DFT results

crystal; system; theory; remark; result
non-crystalline In-Zn oxide of metal composition In:Zn = 1:2; O atom (neighbours Zn at 1.92 Å (which has 4 O), Zn at 1.99 Å (4 O), Zn at 2.06 Å (4 O), In at 2.28 Å (6 O)), defect-free, melt-quenched sample 5, broadened by 1 eV, energy scale aligned to the experimental peak of ZnO; r2SCAN with half a core hole; "not checked against measurements; a learned potential made the glass"; "X-ray absorption cross-section σ at O K-edge peak 1 of 4 1.18 Mb; oxygen K-edge photoabsorption cross section at peak 2 of 4 0.99 Mb; O K-edge XAS peak height (absolute cross section, 3rd of 4 peaks) 0.97 Mb; O K-edge XAS intensity at the top of peak 4 of 4 (as a cross section) 0.47 Mb"
glassy In2O3; "O atom (neighbours In at 2.08 Å (which has 5 O), In at 2.16 Å (5 O), In at 2.23 Å (5 O), In at 2.24 Å (4 O); 2.61 Å from the defect) at an O vacancy (charge 0; the missing O was bonded to 4 In; nearest metals In at 1.7 Å, In at 2.0 Å, In at 2.3 Å, In at 2.7 Å and In at 3.4 Å), broadening of 1 eV, energy axis shifted so the ZnO peak matches experiment"; r2SCAN with half a core hole; "not checked against measurements; a learned potential made the glass"; "X-ray absorption cross-section σ at O K-edge peak 1 of 3 1.33 Mb; oxygen K-edge photoabsorption cross section at peak 2 of 3 0.85 Mb; O K-edge XAS peak height (absolute cross section, 3rd of 3 peaks) 0.47 Mb"
amorphous InGaZnO_x (In/Ga/Zn molar ratio 2/1/3); O atom (neighbours Zn at 2.01 Å (which has 4 O), In at 2.14 Å (5 O), In at 2.14 Å (5 O), In at 2.37 Å (5 O)), defect-free, melt-quenched sample 2, broadened by 1 eV, energy scale aligned to the experimental peak of ZnO; r2SCAN with a full core hole; "not checked against measurements; a learned potential made the glass"; "X-ray absorption cross-section σ at O K-edge peak 1 of 3 1.14 Mb; oxygen K-edge photoabsorption cross section at peak 2 of 3 0.77 Mb; O K-edge XAS peak height (absolute cross section, 3rd of 3 peaks) 0.76 Mb"
amorphous phase of InGaZnO4 (270 K/ps quench); O atom (neighbours Ga at 1.82 Å (which has 5 O), Ga at 1.94 Å (5 O), In at 2.18 Å (6 O)), defect-free, quenched sample 5, rearranged to a lower-energy structure, broadened by 1 eV, energy axis aligned to the experimental ZnO peak; LAK with a full core hole on r2SCAN geometries; "not checked against measurements; a learned potential made the glass"; "X-ray absorption cross-section σ at O K-edge peak 1 of 3 0.97 Mb; oxygen K-edge photoabsorption cross section at peak 2 of 3 0.85 Mb; O K-edge XAS peak height (absolute cross section, 3rd of 3 peaks) 0.74 Mb"
amorphous InGaZnO_x (In/Ga/Zn molar ratio 4/1/1); "O atom (neighbours In at 2.02 Å (which has 5 O), In at 2.03 Å (6 O), Zn at 2.09 Å (5 O); 3.99 Å from the defect) at an O vacancy (charge +2; the missing O was bonded to 4 In; nearest metals In at 2.0 Å, In at 2.6 Å, In at 2.6 Å, In at 2.7 Å and In at 3.6 Å), broadening of 1 eV, energy axis shifted so the ZnO peak matches experiment"; r2SCAN with half a core hole; "not checked against measurements; a learned potential made the glass; includes a lasting rearrangement of the glass"; "X-ray absorption cross-section σ at O K-edge peak 1 of 4 0.86 Mb; oxygen K-edge photoabsorption cross section at peak 2 of 4 0.82 Mb; O K-edge XAS peak height (absolute cross section, 3rd of 4 peaks) 0.85 Mb; O K-edge XAS intensity at the top of peak 4 of 4 (as a cross section) 0.47 Mb"
amorphous In-Ga oxide (In:Ga = 1:2); O atom (neighbours Ga at 1.84 Å (which has 4 O), Ga at 1.88 Å (5 O), In at 2.23 Å (6 O)), defect-free, quenched sample 4, rearranged to a lower form, 1 eV broadening, energy scale calibrated to ZnO's measured peak; r2SCAN with a full core hole; "not checked against measurements; a learned potential made the glass"; "X-ray absorption cross-section σ at O K-edge peak 1 of 4 0.95 Mb; oxygen K-edge photoabsorption cross section at peak 2 of 4 1.00 Mb; O K-edge XAS peak height (absolute cross section, 3rd of 4 peaks) 1.14 Mb; O K-edge XAS intensity at the top of peak 4 of 4 (as a cross section) 0.34 Mb"
non-crystalline In-Zn oxide of metal composition In:Zn = 1:5; "O atom (neighbours Zn at 1.97 Å (which has 4 O), Zn at 1.98 Å (4 O), Zn at 2.00 Å (3 O), In at 2.14 Å (5 O); 3.66 Å from the defect) at an O vacancy (charge 0; the missing O was bonded to 1 In and 3 Zn; nearest metals Zn at 1.6 Å, Zn at 1.7 Å, In at 2.2 Å, Zn at 2.6 Å and Zn at 3.1 Å), broadening of 1 eV, energy axis shifted so the ZnO peak matches experiment"; LAK with a full core hole on r2SCAN geometries; "not checked against measurements; a learned potential made the glass"; "X-ray absorption cross-section σ at O K-edge peak 1 of 4 0.77 Mb; oxygen K-edge photoabsorption cross section at peak 2 of 4 0.87 Mb; O K-edge XAS peak height (absolute cross section, 3rd of 4 peaks) 0.52 Mb; O K-edge XAS intensity at the top of peak 4 of 4 (as a cross section) 0.57 Mb"
non-crystalline In-Ga oxide of metal composition In:Ga = 1:1; O atom (neighbours Ga at 1.80 Å (which has 4 O), In at 2.05 Å (5 O), In at 2.21 Å (6 O)), defect-free, melt-quenched sample 8, broadened by 1 eV, energy scale aligned to the experimental peak of ZnO; r2SCAN with half a core hole; "not checked against measurements; a learned potential made the glass"; "X-ray absorption cross-section σ at O K-edge peak 1 of 4 0.84 Mb; oxygen K-edge photoabsorption cross section at peak 2 of 4 0.78 Mb; O K-edge XAS peak height (absolute cross section, 3rd of 4 peaks) 1.05 Mb; O K-edge XAS intensity at the top of peak 4 of 4 (as a cross section) 0.95 Mb"
amorphous InGaZnO_x (In/Ga/Zn molar ratio 3/2/1); "O atom (neighbours Ga at 1.85 Å (which has 4 O), Zn at 1.86 Å (4 O), In at 2.06 Å (5 O); 2.32 Å from the defect) at an O vacancy (charge +2; the missing O was bonded to 1 In, 2 Ga and 1 Zn; nearest metals In at 2.3 Å, Zn at 2.4 Å, Ga at 2.6 Å, Ga at 2.7 Å and Ga at 3.1 Å), broadening of 1 eV, energy axis shifted so the ZnO peak matches experiment"; r2SCAN with half a core hole; "not checked against measurements; a learned potential made the glass"; "X-ray absorption cross-section σ at O K-edge peak 1 of 2 1.34 Mb; oxygen K-edge photoabsorption cross section at peak 2 of 2 0.49 Mb"
non-crystalline In-Ga oxide of metal composition In:Ga = 2:1; O atom (neighbours Ga at 2.08 Å (which has 5 O), In at 2.14 Å (6 O), In at 2.19 Å (6 O), In at 2.22 Å (6 O)), defect-free, melt-quenched sample 6, broadened by 1 eV, energy scale aligned to the experimental peak of ZnO; r2SCAN with half a core hole; "not checked against measurements; a learned potential made the glass"; "X-ray absorption cross-section σ at O K-edge peak 1 of 3 1.31 Mb; oxygen K-edge photoabsorption cross section at peak 2 of 3 1.04 Mb; O K-edge XAS peak height (absolute cross section, 3rd of 3 peaks) 0.41 Mb"
amorphous InGaZnO_x (In/Ga/Zn molar ratio 1/4/1); "O atom (neighbours Ga at 1.85 Å (which has 4 O), In at 2.06 Å (4 O), Zn at 2.06 Å (4 O); 3.37 Å from the defect) at an O vacancy (charge +2; the missing O was bonded to 1 In, 1 Ga and 1 Zn; nearest metals Ga at 2.0 Å, Zn at 2.3 Å, In at 2.8 Å, Ga at 3.1 Å and Zn at 3.1 Å), broadening of 1 eV, energy axis shifted so the ZnO peak matches experiment"; r2SCAN with half a core hole; "not checked against measurements; a learned potential made the glass; includes a lasting rearrangement of the glass"; "X-ray absorption cross-section σ at O K-edge peak 1 of 3 1.06 Mb; oxygen K-edge photoabsorption cross section at peak 2 of 3 0.96 Mb; O K-edge XAS peak height (absolute cross section, 3rd of 3 peaks) 0.60 Mb"
non-crystalline Ga-Zn oxide of metal composition Ga:Zn = 1:2; O atom (neighbours Zn at 1.86 Å (which has 3 O), Zn at 1.95 Å (4 O), Zn at 1.96 Å (4 O), Zn at 2.08 Å (4 O)), defect-free, melt-quenched sample 6, broadened by 1 eV, energy scale aligned to the experimental peak of ZnO; r2SCAN with a full core hole; "not checked against measurements; a learned potential made the glass"; "X-ray absorption cross-section σ at O K-edge peak 1 of 2 1.14 Mb; oxygen K-edge photoabsorption cross section at peak 2 of 2 0.45 Mb"
non-crystalline Ga-Zn oxide of metal composition Ga:Zn = 5:1; O atom (neighbours Ga at 1.89 Å (which has 4 O), Ga at 1.92 Å (5 O), Ga at 1.94 Å (5 O)), defect-free, melt-quenched sample 7, broadened by 1 eV, energy scale aligned to the experimental peak of ZnO; LAK with a full core hole on r2SCAN geometries; "not checked against measurements; a learned potential made the glass"; "X-ray absorption cross-section σ at O K-edge peak 1 of 3 1.38 Mb; oxygen K-edge photoabsorption cross section at peak 2 of 3 0.83 Mb; O K-edge XAS peak height (absolute cross section, 3rd of 3 peaks) 0.43 Mb"
non-crystalline In-Ga oxide of metal composition In:Ga = 3:1; O atom (neighbours Ga at 1.86 Å (which has 5 O), Ga at 1.92 Å (5 O), In at 2.24 Å (5 O)), defect-free, melt-quenched sample 6, broadened by 1 eV, energy scale aligned to the experimental peak of ZnO; r2SCAN with half a core hole; "not checked against measurements; a learned potential made the glass"; "X-ray absorption cross-section σ at O K-edge peak 1 of 2 1.22 Mb; oxygen K-edge photoabsorption cross section at peak 2 of 2 0.74 Mb"
amorphous InGaZnO_x (In/Ga/Zn molar ratio 1/2/1); "O atom (of a hydroxyl; neighbours Ga at 1.90 Å (which has 4 O), Ga at 1.95 Å (5 O); H at 0.967 Å; 0.97 Å from the defect) at interstitial H (charge +1; as a hydroxyl; nearest metals Ga at 2.4 Å, Ga at 2.5 Å, Zn at 2.9 Å, In at 3.1 Å and Ga at 3.2 Å), broadening of 1 eV, energy axis shifted so the ZnO peak matches experiment"; r2SCAN with a full core hole; "not checked against measurements; a learned potential made the glass"; "X-ray absorption cross-section σ at O K-edge peak 1 of 2 1.42 Mb; oxygen K-edge photoabsorption cross section at peak 2 of 2 0.54 Mb"
non-crystalline Ga-Zn oxide of metal composition Ga:Zn = 1:1; O atom (neighbours Ga at 1.80 Å (which has 4 O), Ga at 1.84 Å (4 O), Zn at 1.96 Å (4 O)), defect-free, melt-quenched sample 5, broadened by 1 eV, energy scale aligned to the experimental peak of ZnO; r2SCAN with a full core hole; "not checked against measurements; a learned potential made the glass"; "X-ray absorption cross-section σ at O K-edge peak 1 of 2 1.17 Mb; oxygen K-edge photoabsorption cross section at peak 2 of 2 0.73 Mb"